compound, symmetry, case, observed, functional, remark, result
tetragonal Fe5Ga2Ni, I4/mmm, -, -, DFT (r2SCAN), -, average volume per atom 12.0 Å3/atom
orthorhombic MoSi6VW, Fmm2, -, -, DFT (PBEsol), -, average volume per atom 13.1 Å3/atom
cristobalite-type NOP, I2_12_12_1, -, -, PET-MAD-S 1.6 (machine-learned potential), -, average volume per atom 12.5 Å3/atom
tetragonal Ag2BO4Sc, I-4, -, -, optPBE-vdW, -, average volume per atom 12.5 Å3/atom
orthorhombic Al4NP3, Amm2, under an applied pressure of 12 GPa, -, DFT (PBEsol), -, average volume per atom 15.8 Å3/atom
cubic Al4GdY, F-43m, -, -, PBEsol+SOC, -, density of states within about 0.2 eV of the Fermi energy 0.585 states/eV per atom; maximum atom-resolved spin moment 6.871 μ_B; magnitude of the largest atomic orbital magnetic moment 0.035 μ_B
Ti3S5Se, Cm, -, -, r2SCAN+rVV10, without LO-TO splitting, highest Γ-point phonon frequency 373 cm^-1
Zr3Ga, Pm-3n, -, -, PET-OMAD-S (machine-learned potential), -, E_form -0.33 eV per atom
tetragonal AgAlZr2, P4/mmm, -, -, EAM (force field), -, single-crystal elastic constant C44 35.68 GPa; ν_VRH 0.401; v_L (polycrystal) 4.422 km/s; transverse sound velocity v_t of the polycrystalline aggregate 1.796 km/s; θ_D from elastic constants 221.0 K
monoclinic InS3Sb, C2/m, -, -, rVV10, -, calculated energy band gap 1.00 eV
orthorhombic Al3Ni5, Cmmm, "(100) biaxial strain, ε = +2%", unstrained Al3Ni5 (Cmmm): density 6.7 g/cm³, DFT (r2SCAN), -, cell parameter a 6.386 Å; cell length b 7.539 Å; lattice parameter c 3.800 Å; density 6.797 g/cm3; mean nearest-neighbor separation 2.426 Å; minimum distance from Ni to its nearest neighbors 2.376 Å
half-Heusler AsHfIr, F-43m, -, -, hybrid DFT (HSE06), -, calculated minimum direct band gap 0.384 eV; directionally averaged hole effective mass (harmonic mean) 0.152 mₑ
orthorhombic Br4Ca2F2KNa, Amm2, -, -, SevenNet-0 (machine-learned potential), -, G_VRH 8.80 GPa; VRH Young's modulus 23.16 GPa; ν_VRH 0.317; v_L (polycrystal) 3.352 km/s; transverse sound velocity v_t of the polycrystalline aggregate 1.737 km/s; θ_D from elastic constants 189.6 K
orthorhombic B2Co2MnNi, Fmm2, -, -, r2SCAN+rVV10, -, net magnetic moment μ 1.08 μ_B/atom
rhombohedral CsF6Fe, R-3m, -, -, B3LYP, -, single-crystal elastic constant C44 3.62 GPa; maximum atom-resolved spin moment 2.540 μ_B; ν_VRH 0.306; v_L (polycrystal) 2.317 km/s; transverse sound velocity v_t of the polycrystalline aggregate 1.225 km/s; θ_D from elastic constants 153.3 K
Zr5Mo, C2/m, +1.2% biaxial strain in the (001) plane, -, hybrid DFT (HSE06), -, density of states within about 0.2 eV of the Fermi energy 0.941 states/eV per atom; strain energy 3.606 meV per atom; mean in-plane stress σ_∥ (positive = tensile) 2.097 GPa
rhombohedral SbScSnTe4, R3m, uniaxial strain ε = -2% along [0001], -, DFT (r2SCAN), -, calculated energy band gap 0.42 eV
ThCr2Si2-type As2LaNi2, -, "(001) biaxial strain, ε = +1.5%", -, BLYP, -, density of states within about 0.2 eV of the Fermi energy 0.462 states/eV per atom
In4PSb3, R3m, -, -, DFT (PBEsol), -, single-crystal elastic constant C33 87.39 GPa; single-crystal elastic constant C44 19.50 GPa; ν_VRH 0.300; estimated Vickers hardness (empirical correlation) 3.259 GPa; v_L (polycrystal) 3.699 km/s; transverse sound velocity v_t of the polycrystalline aggregate 1.979 km/s
trigonal C5Si3Ti2, P3m1, -, -, DFT (PBEsol), doubtful, directionally averaged hole effective mass (harmonic mean) 0.874 mₑ
hexagonal HfN2Zr, P-6m2, -, -, PET-OMAD-S (machine-learned potential), without LO-TO splitting, highest Γ-point phonon frequency 637 cm^-1
trigonal As2Se3, P-3m1, -, -, rVV10, -, lowest Γ-point phonon frequency excluding acoustic modes (imaginary reported as negative) 37.81 cm^-1
NiAs-type IrSn, P6_3/mmc, "(11-20) biaxial strain, ε = +0.5%", -, DFT (PBEsol), -, lowest Γ-point phonon frequency excluding acoustic modes (imaginary reported as negative) 103.3 cm^-1
cubic CuInTiZn, F-43m, -, -, hybrid DFT (HSE06), -, lowest Γ-point phonon frequency excluding acoustic modes (imaginary reported as negative) 133.4 cm^-1
trigonal Hf3SSe5, P31m, -, -, SCAN, -, directionally averaged hole effective mass (harmonic mean) 0.288 mₑ
tetragonal AuCuPt2, P4/mmm, -, -, r2SCAN-L, -, average volume per atom 15.4 Å3/atom
rhombohedral BiO6SbSr2, R-3, under an applied pressure of 2 GPa, -, DFT (r2SCAN), -, static k value 28.2
monoclinic ClS2TlZr, P2_1/m, -, -, hybrid DFT (HSE06), -, E_form -1.48 eV per atom
Pt2CuAl3, P-3m1, -, -, hybrid DFT (HSE06), -, density of states within about 0.2 eV of the Fermi energy 0.163 states/eV per atom; G_VRH 64.31 GPa; VRH Young's modulus 171.7 GPa; single-crystal elastic constant C11 285.6 GPa; single-crystal elastic constant C12 130.7 GPa; single-crystal elastic constant C13 103.5 GPa
trigonal S3TeVZr, P3m1, -, -, DFT (LDA), -, net magnetic moment μ 0.17 μ_B/atom
monoclinic BeMg3O4, Cm, -, -, MS0, doubtful: the cell and its end members may not have kept one structure, enthalpy of mixing ΔH_mix from the P63mc end members BeO and MgO 112.7 meV per atom
Ba2ZrTiN4, P4mm, -, -, hybrid DFT (HSE06), -, calculated minimum direct band gap 1.953 eV